Calculated properties

Formula	Symmetry	System	Theory	Remark	Result
Na2LaYO4	C2/m	-1% uniaxial strain along [100]	SevenNet-l3i5 (machine-learned potential)	-	energy relative to the unstrained cell 0.401 meV/atom; uniaxial stress, positive in tension -0.832 GPa
NiSr$_{2}$TeO$_{6}$	No. 124	-	r²SCAN	not the ground state	density of states within about 0.4 eV of the Fermi level 0.127 states/eV per atom; spin polarisation near the Fermi level -37.93 %; largest spin moment on one atom 1.591 μB
MoSeTe	No. 160	-	r²SCAN+rVV10	-	volume 23.1 Å³/atom
ε-indium monoselenide	No. 187	(0001)-plane biaxial strain: -1%	PBE+D3(BJ)	-	strain normal to the (0001) plane 0.743 %
FeMnTe$_{2}$	-	two-dimensional crystal, +2% in-plane uniaxial strain perpendicular to the shortest lattice vector	PBEsol	-	density of states within about 0.2 eV of the Fermi level 0.603 states/eV per atom; spin polarisation near the Fermi level 50.16 %; largest spin moment on one atom 2.088 μB; energy relative to the unstrained cell 0.209 meV/atom; uniaxial stress, positive in tension 0.097 N/m
Mn$_{3}$BaO$_{4}$	No. 167	-	PBE+U	-	net moment 0.00 μB/atom
Cs4BiNbBr12	R-3m	-	PET-OMat-S (machine-learned potential)	-	elastic constant C44 2.30 GPa; Poisson's ratio (Hill average) 0.254; longitudinal speed of sound in a polycrystal 1.424 km/s; transverse speed of sound in a polycrystal 0.818 km/s; elastic Debye temperature 77.85 K
Ni$_{3}$Ir	No. 25	-	BLYP	-	volume 12.7 Å³/atom